DFT results

[rev-vdW-DF2] SiCl3 adsorbed on a silicon-terminated NiSi2(111) slab precovered with 15.6 nickel atoms per nm², A = 1.15 nm²: shortest adsorbate-to-substrate Cl–Ni bond distance = 2.30 angstrom, shortest adsorbate-to-substrate Si–Ni bond distance = 2.20 angstrom, maximum Cl-Si bond length within the adsorbate = 2.21 angstrom